- Ni(111) (clean surface), ordered monolayer of the carboxylic acid C7H5F9O2 (R-COOH → RCOO* + ½ H2, R = 1H,1H,2H,2H-perfluorohexyl): rev-vdW-DF2 (remark: not checked against measurements; a small difference, which magnifies errors) ΔE per added molecule (2.40 → 2.75 molecules/nm², ΔE < 0 favorable) -0.7 eV, ΔE per added molecule (2.75 → 3.21 molecules/nm², ΔE < 0 favorable) -1.5 eV